{"formula": "amorphous InGaZnO4 of low density (5.24 g/cm³)", "case": "metal with the most spin at an O vacancy (charge +1)", "xc": "r²SCAN", "remark": "not checked against measurements; a learned potential made the glass; this method's Ga and In couplings were 30 to 70% too small in two measured radicals; the isotropic part lacks core polarization; such forms are almost never the stable ones; some sites may ionize in a larger cell", "isotropic ¹¹⁵In hyperfine coupling (mean over 12 sites where that is In) [MHz]": 3517, "¹¹⁵In contact hyperfine constant (min over sites where that atom is In, N = 12) [MHz]": 1830, "isotropic ¹¹⁵In HFCC (maximum over 12 sites with In as that atom) [MHz]": 5544, "scatter (1σ) of the isotropic ¹¹⁵In hyperfine coupling (over 12 sites where that is In) [MHz]": 1174}